Computed values

crystal; symmetry; functional; calculated band gap [eV]
Be4Se3O; P-43m; HSE06 hybrid DFT; 2.50